First-principles data

* [1-10]-axis (112) symmetric tilt GB in rutile-structured SnO2: PBEsol (remark: not checked against measurements) interfacial work of separation 2.77 J m-2
* Σ3 asymmetric tilt GB in fcc Ir, (77-5) plane of one grain facing (-1 -1 11) of the other, tilt axis [1-10]: RPBE (remark: not checked against measurements) interfacial work of separation 3.69 J m-2
* Σ7 (111) twist grain boundary in rock-salt TiN: RPBE (remark: not checked against measurements) interfacial work of separation 3.42 J m-2
* Σ9 (552)/(-1-12)[1-10] asymmetric tilt grain boundary in bcc W: PBEsol (remark: not checked against measurements; the cut leaves faces that lie above the crystal's plain ones) interfacial work of separation 5.42 J m-2
* Σ21 (111) twist grain boundary in fluorite NiSi2: RPBE (remark: not checked against measurements) interfacial work of separation 1.11 J m-2
* C11b MoSi2(110)/C11b MoSi2(110) interface containing 7.1 × 10¹⁴ O atoms/cm², bottom layer named first, in-plane close-packed directions parallel: PBEsol (remark: the same calculation in r2SCAN missed its lab check; an idealized interface; a lower structure may exist) work of separation at the weakest cut 2.54 J m-2
* (301) twin boundary of MnP-structured NiSi: r2SCAN (remark: not checked against measurements) interfacial work of separation 4.03 J m-2
* Σ9 [1-10] (111)//(-1-15) asymmetrical tilt boundary in FCC Al: RPBE (remark: not checked against measurements) interfacial work of separation 1.25 J m-2